Simulation summary

crystal  symmetry  case  theory  result  experiment
layered perovskite Sr₂MoO₄  I4/mmm, No. 139  at a pressure of 2 GPa  GGA-PBEsol  change in volume -1.288 %  -
NiAuAg6In4  Cm  -1% biaxial strain in the (010) plane  GGA-PBEsol  calculated band gap 0.00 eV  -
TlTe  I4/mcm, No. 140  ε_biax = +2% in the (100) plane, all other strains zero  GGA-PBE  mean in-plane stress, positive in tension 1.113 GPa  -
CrSi2  P6422  -  GGA-PBEsol  mean electron effective mass 0.80 electron masses  electron mass = 7 m_e (C40, density-of-states, approximate)
K₃GaS₃  P2₁/c, No. 14  -  GGA-PBE  density 2.317 g/cm³; mean distance to the nearest neighbour 2.686 Å; lattice constant a 7.860 Å; lattice constant b 12.91 Å; lattice constant c 10.12 Å; β of the conventional cell 127.8 °  -
ordered HgS₀.₂Se₀.₈  R3m, No. 160  -1% uniaxial strain parallel to [0001]  Stillinger-Weber (force field)  volume 27.4 Å³ per atom  -
BeTiCTe  R3m  -  GGA-PBEsol  calculated band gap 0.00 eV  -
4H-SiC  -  (0001) in-plane biaxial strain of +2.4%  GGA-PBE  lowest optical phonon at the zone centre (negative if imaginary) 190.5 cm⁻¹; mean electronic relative permittivity 7.253  unstrained SiC (4H, P63mc): electronic permittivity = 6.78 (along c)